{"compound": "amorphous In-Ga-Zn-O (In:Ga:Zn = 2:1:1)", "system": "O atom (bonded to 3 In and 1 Zn at 1.93 to 2.51 Å), quenched structure 1, no defects", "method": "r2SCAN with semicore states", "remark": "such values missed their lab check; a learned potential made the glass", "¹⁷O quadrupolar coupling constant C_Q [MHz]": -3.41}
{"compound": "a-InGaZnO4 model prepared by cooling at 270 K/ps", "system": "H atom (of a hydroxyl; nearest O at 0.974 and 2.37 Å; its O has Ga at 1.95 Å (which has 4 O), In at 2.29 Å (6 O)) at interstitial H (charge -1; as a hydroxyl; nearest metals Ga at 2.4 Å, In at 2.5 Å, Zn at 2.6 Å, In at 2.7 Å and Zn at 2.7 Å)", "method": "DFT (r2SCAN)", "remark": "such values missed their lab check, which had only other elements; a learned potential made the glass; it may ionize in a larger cell; metals trap two of the electrons, and in HSE06 such forms are almost never as stable as charge +1; includes a lasting rearrangement of the glass", "C_Q (e²qQ/h) of ²H [MHz]": 0.274, "electric-field-gradient (EFG) asymmetry η": 0.06}
{"compound": "the reaction SiH* → H* + Si* on Si-terminated NiSi2(111)", "method": "r2SCAN+rVV10//rev-vdW-DF2", "remark": "not checked against measurements", "reaction energy for separately adsorbed reactants and products [eV]": -0.30}
{"compound": "hydroxylated monoclinic HfO2(-111), with 2.3 terminal OH and 2.3 bridging OH per nm²", "system": "surface O atom (bonded to 3 Hf, and to Hf of the adsorbate; 1.3 Å below the adsorbate-free surface's top heavy atom) beside the adsorbed product of the step O-Hf(NMe2)3* → O-HfH(NMe2)2* + MeN=CH2 (earlier: Hf(NMe2)4 binds at O-H and loses NMe2 as HNMe2), coverage 0.76 per nm²", "method": "r2SCAN+rVV10", "remark": "the product may have lower forms", "shortest O-Hf bond distance [angstrom]": 2.19, "longest O–Hf bond length [angstrom]": 2.30, "O–Hf bond length to the adsorbate [angstrom]": 2.14}
{"compound": "rock-salt TiN", "space_group": "Fm-3m", "system": "Fe on Ti's site", "method": "RPBE", "remark": "not checked against measurements", "V_rel [Å3]": -0.2, "m_loc (solute) [μ_B]": 3.0, "difference in total spin moment between the defective and perfect supercells, M(defect) − M(perfect) [μ_B]": 3.3, "strain derivative of the formation energy under tensile biaxial strain in the (001) plane [meV/%]": 5, "strain derivative of the defect formation energy under uniaxial tension along [100] [meV/%]": 2}
{"compound": "BaAl2Ge2", "space_group": "I4/mmm, tetragonal", "system": "r2SCAN-optimized geometry", "method": "r2SCAN+SOC + Boltzmann transport with a constant relaxation time", "remark": "the same calculation in r2SCAN missed its lab check on Hall coefficients for a constant mean free path", "ordinary low-field Hall coefficient R_H for B ∥ a at 295 K (negative for electrons) [×10⁻¹⁰ m³/C]": 3.42, "ordinary Hall resistivity per unit field ρ_H/B at 295 K for weak B along c (negative for electron-like conduction) [×10⁻¹⁰ m³/C]": 0.061, "ordinary ⟨R_H⟩ (295 K, B → 0, orientation average) [×10⁻¹⁰ m³/C]": 2.30}
{"compound": "gas-phase dissociative electron attachment e⁻ + Sn(vinyl)4 → Sn(vinyl)3 + C2H3⁻", "method": "r2SCAN-D4//ωB97X-D3(BJ)", "remark": "not checked against measurements", "thermochemical onset at 0 K [eV]": 2.45}
{"compound": "W-substitutional Si in freestanding ML WSi2N4", "method": "dielectric-dependent range-separated hybrid r2SCAN", "thermodynamically stable charge state with the Fermi level at mid-gap [e]": -1, "maximum stable charge state [e]": 1, "lowest thermodynamically stable charge state [e]": -2}
{"compound": "gaseous Co(SiH3)(CO)", "system": "name: carbonyl(silyl)cobalt", "method": "B2GP-PLYP-D3(BJ)//ωB97X-D3(BJ)", "remark": "not checked against measurements; the double hybrid and the other functionals disagree", "anion VDE [eV]": 1.07}
{"compound": "isolated O⁰–Xe⁰ atom pair", "system": "lowest electronic state found, head-on collision, vs. center-of-mass energy", "method": "scalar-relativistic CCSD(T)", "remark": "not checked against measurements", "internuclear separation at closest approach for E = 1000 eV [angstrom]": 0.4765, "internuclear separation at closest approach for E = 3000 eV [angstrom]": 0.3094}
{"compound": "β-Si3N4(0001) substrate with reactive-site densities of 6.0 NH2/nm² and 6.0 NH/nm²", "system": "reaction N-H* + MoF6 → N-MoF5* + HF (first ligand exchange), 1.50 nm² surface cell", "method": "transition-state theory on HSE06-D3(BJ)//r2SCAN+rVV10", "remark": "r2SCAN+rVV10 missed its lab check on barriers; a lower path may exist", "log10 of the number of barrier crossings per second per free site from the gas at 1 Torr, 200 °C": 0.0, "log10 of the number of barrier crossings per second per free site from the gas at 1 Torr, 300 °C": 0.1, "log10 of the number of barrier crossings per second per free site from the gas at 1 Torr, 400 °C": 0.2, "log10 of the rate constant in s⁻¹ from the adsorbed state at 100 °C": -1.1, "log10 of the rate constant in s⁻¹ from the adsorbed state at 200 °C": 1.8, "log10 of the rate constant in s⁻¹ from the adsorbed state at 300 °C": 3.7}
{"compound": "gas-phase dissociative electron attachment e⁻ + RhCp(PF3) → RhCp + PF3⁻", "method": "B2GP-PLYP-D3(BJ)//ωB97X-D3(BJ)", "remark": "not checked against measurements; a ground state's spin is unsure", "thermochemical onset at 0 K [eV]": 2.64}
{"compound": "beta-Ga2O3", "space_group": "C2/m", "system": "interstitial C, charge 0, on the O site with 3 Ga at 1.84 to 1.94 Å", "method": "DFT (r2SCAN)", "remark": "such values missed their lab check, which had only other elements", "Ga 2p binding energy shift relative to defect-free bulk in the initial-state approximation (single atom 1.9 Å from the defect centre) [eV]": -0.03, "Ga 2p binding energy shift relative to defect-free bulk in the initial-state approximation (single atom 2.0 Å from the defect centre) [eV]": -0.18, "Ga 2p binding energy shift relative to defect-free bulk in the initial-state approximation (single atom 2.7 Å from the defect centre) [eV]": 0.13, "Ga 2p binding energy shift relative to defect-free bulk in the initial-state approximation (single atom 3.1 Å from the defect centre) [eV]": 0.01, "Ga 2p binding energy shift relative to defect-free bulk in the initial-state approximation (single atom 3.2 Å from the defect centre) [eV]": 0.05}
{"compound": "interstitial H near the interface of amorphous SiO2 on amorphous InGaZnO4 (model 2)", "system": "0.9 Å into the amorphous SiO2 from interface 2, bonded to 1 O at charge +1, bonded to 1 Zn at charge -1", "method": "HISS", "remark": "one site in one model; its depth differs with its charge; the same calculation in HSE06 missed its lab check", "spacing of the (q/q−1) and (q+1/q) charge transition levels, U_eff = ε(q/q−1) − ε(q+1/q), at q = 0 [eV]": -3.75}
{"compound": "bare C54-TiSi2(001)", "system": "surface Ti atom (bonded to 8 Si, and to C and Co of the adsorbate; level with the adsorbate-free surface's top heavy atom) beside reacted CoCp(CO)2 (split into C5H5Co (on Si and Ti), CO (on Ti) and CO (on Si and Ti)), coverage 0.64 per nm²", "method": "r2SCAN on r2SCAN+rVV10 geometries", "remark": "the thin slab distorts; the surface is metastable, as it has a lower form; other products may be lower", "Ti Bader charge (ground state) [e]": 1.32, "Bader charge on core-ionised Ti, counting the hole's positive charge [e]": 0.92}
{"compound": "(010)-oriented 180° domain boundary in polar orthorhombic Hf0.917La0.042Ta0.042O2, space group Pca2_1", "system": "wall without reversal of the tetragonal pattern, polar layer facing polar layer, one random supercell of 216 sites", "method": "r2SCAN+rVV10", "remark": "not checked against measurements", "mean barrier for the wall to move one step, held flat (with oxygen staying in its cation tetrahedron) [mJ/m²]": 103}
{"compound": "a-SiO2 (4.1 OH/nm²)", "system": "reaction O-[C4H12NSi]* + RuCp2 → O-Ru(C5H5)* + [C4H12NSi]C5H5 (RuCp2 = bis(cyclopentadienyl)ruthenium) at a full inhibitor layer of bis(dimethylamino)dimethylsilane (bound by SiMe2(NMe2)2 + H* → SiC4H12N* + C2H7N; 2.1 per nm²), 1.45 nm² supercell", "method": "HSE06-D3(BJ)//r2SCAN+rVV10", "remark": "not checked against measurements; one patch of a glass that a learned potential made; the slab has a lower form", "ΔE_rxn (separated reactants → adsorbed products) [eV]": 3.33, "overall reaction energy, separated reactants to separated products [eV]": 3.72}
{"compound": "otherwise clean Si(001)-2×1, with one C atom in the nearest like top site that isn't bonded to the site", "system": "reaction SiH2Cl* → SiH2* + Cl* (decomposition of an adsorbed fragment; the group's Cl moves to a surface Si atom that is three or more bonds from its site, and its Si atom bonds to a surface Si atom that is two bonds from its site) at the two atoms of one dimer (Si-SiH2Cl and Si-Cl), 2.36 nm² cell", "method": "rev-vdW-DF2//r2SCAN+rVV10", "remark": "not checked against measurements; a state with two lone dangling bonds may have a lower, spin-polarized form", "reaction energy ΔE [eV]": -0.32}
{"compound": "the reaction Mo(CH2CHCH2)Cp(CO)2* + O* → MoCp(CO)2* + CH2CH(CH2)O* on Mo(321)", "method": "RPBE//rev-vdW-DF2", "remark": "this method puts whole depositions too far uphill", "reaction energy for separately adsorbed reactants and products [eV]": 0.07}
{"compound": "gas-phase dissociative ionization e⁻ + GaMeEt → GaEt⁺ + CH3 + 2 e⁻", "method": "r2SCAN-D4//ωB97X-D3(BJ)", "remark": "not checked against measurements", "thermochemical onset at 0 K [eV]": 8.74}
{"compound": "p(2×2) asymmetric-dimer reconstruction of clean Si(100)", "system": "surface Si atom (bonded to 3 Si, and to Co of the adsorbate; 0.2 Å below the adsorbate-free surface's top heavy atom) beside intact adsorbed CoCp(CO)2, coverage = 0.85/nm2", "method": "PBEsol ΔSCF on r2SCAN+rVV10 geometries", "remark": "its lab check passed, but had no case like this; partly dissociated, with a bond stretched by over 18%", "binding energy E_b of the silicon 2p3/2 level with respect to the vacuum level of the surface without adsorbates (calibrated to one measured line) [eV]": 104.07, "Si 2p3/2 BE shift from the substrate signal [eV]": -0.27}
{"compound": "loss of one H atom from adsorbed NH3 to the Co/Si-terminated CoSi(100) surface, leaving NH2* and H*", "method": "optB88-vdW//rev-vdW-DF2", "remark": "not checked against measurements", "reaction energy for separately adsorbed reactants and products [eV]": 0.06}
{"compound": "polar orthorhombic (Pca21) ZrO2 with La on 6.25% of the cation sites and compensating vacancies on 1.56% of the O sites", "system": "fully relaxed, single Zr30La2O63 SQS", "method": "r2SCAN+rVV10", "remark": "not checked against measurements", "mean electronic dielectric constant": 5.01}
{"compound": "La2BiN", "space_group": "P4/nmm, tetragonal", "system": "r2SCAN-optimized geometry", "method": "PBEsol + Boltzmann transport with a constant mean free path", "remark": "the same calculation in r2SCAN missed its lab check; without dispersion, so weakly bound layers or chains may lie too far apart; it has a gap, or nearly one, in some functional, so may be no metal", "ordinary low-field Hall coefficient R_H for B ∥ a at 295 K (negative for electrons) [×10⁻¹⁰ m³/C]": 83.6, "ordinary Hall resistivity per unit field ρ_H/B at 295 K for weak B along c (negative for electron-like conduction) [×10⁻¹⁰ m³/C]": -196, "ordinary ⟨R_H⟩ (295 K, B → 0, orientation average) [×10⁻¹⁰ m³/C]": -9.48}